Calculated properties

Within GGA-PBEsol, the (010) surface of Ge2STe (Cm) (16.1 Å film) (remark: doubtful: it includes the strain energy of another functional's geometry) is found to have a γ_surf of 0.38 J m-2.
Within PET-OMAD-S (machine-learned potential), a (101)-oriented RuNiSi4 surface (No. 123) (12.7 Å film) (remark: doubtful: the cells may differ in a second way, such as a distortion that only some of them made, so their differences needn't come from the stated change) is found to have a γ_surf of 1.16 J m-2.
The (11-20) surface of LiCuCl2 (P3m1) (5.8 Å film) was studied in PBE+D3 (remark: doubtful: it includes the strain energy of another functional's geometry), where its γ_surf equals 0.26 J m-2.
a (010)-oriented In2BrI surface (No. 38) (11.6 Å film) was studied in GGA-PBE (remark: doubtful: it includes the strain energy of another functional's geometry), where its γ_surf equals 0.10 J m-2.
a (11-20)-oriented GeSnSSe surface (No. 160) (6.0 Å film) was studied in GGA-PBEsol, where its γ_surf equals 0.41 J m-2.
a (110)-oriented Pb4TeSSe2 surface (No. 99) (15.4 Å film) was studied in GGA-PBE (remark: doubtful: it includes the strain energy of another functional's geometry), where its γ_surf equals 0.16 J m-2.
Within LDA, a (100)-oriented alpha-copper(II) metavanadate surface (13.3 Å film) is found to have a γ_surf of 0.72 J m-2.
Within MACE-MPA-0 (machine-learned potential), the (11-20) surface of Ga2AlP3 (P3m1) (7.7 Å film) is found to have a γ_surf of 0.75 J m-2.
The (100) facet of iron diboride (FeB2) (No. 62) (9.6 Å film) was studied in r²SCAN, where its γ_surf equals 2.82 J m-2.
Within GGA-PBEsol, a (100)-oriented HfSnO4 surface (No. 65) (10.2 Å film) is found to have a γ_surf of 1.14 J m-2.
Within rSCAN, a (100)-oriented NbWSi4 surface (No. 12) (8.0 Å film) (remark: doubtful: it includes the strain energy of another functional's geometry) is found to have a γ_surf of 2.08 J m-2.
a (11-20)-oriented LiSbTe2 surface (No. 166) (6.4 Å film) was studied in GGA-PBEsol, where its γ_surf equals 0.53 J m-2.